Task: estimate the r2SCAN ΔSCF on r2SCAN+rVV10 geometries result for a surface O atom (bonded to Ga, and to Zn of the adsorbate; 0.1 Å above the adsorbate-free surface's top heavy atom) beside the adsorbed product of the step O-H* + ZnEt2 → O-ZnEt* + C2H6 on (OH + H)/GaAs(110) (one Ga-OH bond per top Ga, one As-H bond per top As) (adsorption density 0.74 nm⁻²) (remark: its lab check passed, but had no case like this; the surface is metastable, as it has a lower form; the product may have lower forms).
Answer: binding energy Eb of the oxygen 1s level with respect to the vacuum level of the surface without adsorbates (calibrated to one measured line) 533.79 eV